First-principles data

| crystal | system | method | remark | core-level Ru 3d5/2 binding energy (from the Fermi level, calibrated to one measured line) [eV] | core-level Ru 3d5/2 binding-energy shift (relative to the substrate's own line) [eV] |
|---|---|---|---|---|---|
| bare (0001)-oriented ruthenium surface | surface Ru atom (bonded to 9 Ru, and to C of the adsorbate; 0.2 Å above the adsorbate-free surface's top heavy atom; one of 2 alike) beside the adsorbed product of the step W(CO)6 → W(CO)5* + CO*, coverage 0.99 per nm² | RPBE ΔSCF on r²SCAN+rVV10 geometries | its lab check passed, but had no case like this; the product may have lower forms | 279.69 | -0.31 |